Compound, System, Theory, Remark, Hf-N bond length (3 nearest N atoms) [Å], Hf–N stretching force constant for the 3 nearest N neighbors [eV/Å²], d(Hf–N) for the 4th nearest N atom [Å], Hf–N stretching force constant for the 4th nearest N atom [eV/Å²]
beta-silicon nitride, "Hf(Si), charge-neutral", HSE06, its small supercell probably lowers the symmetry, 1.97, 20.2, 1.99, 18.2